In₃Ga₃N₄As₂ in Cm, neutral In on the Ga site (next to 4 N), 36-atom cell, from the pure elements
functional: PBEsol
defect formation enthalpy ΔHf: -0.1 eV

Al3NP2 in P3m1, neutral N vacancy (4-fold site), 36-atom cell, from the pure elements
functional: r2SCAN
defect formation enthalpy ΔHf: 3.6 eV

Sr₂RuGa₃ in P6₃/mmc, neutral missing Sr atom, 36-atom cell, from the pure elements
functional: optPBE-vdW
remark: doubtful: it includes the strain energy of another functional's geometry
defect formation enthalpy ΔHf: 1.5 eV

TaRhCuGa in F4̄3m, neutral missing Cu atom, 32-atom cell, from the pure elements
functional: PBEsol
defect formation enthalpy ΔHf: 0.1 eV

Nb₁₄WPt in Cmmm, neutral C in an interstitial position, 32-atom cell, from the pure elements
functional: r²SCAN+D3(BJ)
defect formation enthalpy ΔHf: -0.5 eV

Tl₂PdClBr₃ in Amm2, neutral Cl on the Tl site, 28-atom cell, from the pure elements
functional: PBEsol
defect formation enthalpy ΔHf: 2.3 eV

Ba₃Sr₃Ca₈ in P1̄, neutral Sr on the Ca site (next to 4 Ba, 6 Ca and 2 Sr), 28-atom cell, from the pure elements
functional: HSE06
remark: doubtful: it includes the strain energy of another functional's geometry
defect formation enthalpy ΔHf: 0.0 eV

RhAuCuZn in F-43m, neutral Zn vacancy, 32-atom cell, from the pure elements
functional: PBEsol
defect formation enthalpy ΔHf: 2.1 eV